Simulation summary

compound  space group  functional  bulk elastic modulus [GPa]
Pd4InSi  Pmc21  r²SCAN  134
Au2 Mg7 Pt2  Imm2, orthorhombic  r²SCAN  77